Within rev-vdW-DF2, Pt₂Ta₂SSe₇ (P3m1, #156) is found to have a density of states within about 0.4 eV of the Fermi energy of 0.370 states/eV per atom. scandium nickel borocarbide (I4/mmm, #139) was studied in r²SCAN, where its density of states within about 0.4 eV of the Fermi energy equals 0.434 states/eV per atom. the titanium hafnium tantalum oxide TiHf₂TaO₈ (C222, #21) was studied in LDA (remark: not the ground state), where its density of states within about 0.4 eV of the Fermi energy equals 0.394 states/eV per atom, its spin polarisation near the Fermi level equals 54.95 % and its largest single-site spin moment (m_max) equals 0.573 μ_B. Within GGA-PBEsol, the chromium bismuth telluride CrBi₄Te₇ (C2/m, #12) (+1.6% equibiaxial strain in (010)) is found to have a density of states within about 0.4 eV of the Fermi energy of 0.280 states/eV per atom, a spin polarisation near the Fermi level of 48.84 %, a largest single-site spin moment (m_max) of 3.534 μ_B, a ΔE vs. the undeformed cell of 2.927 meV/atom and an average in-plane stress (tensile positive) of 0.914 GPa.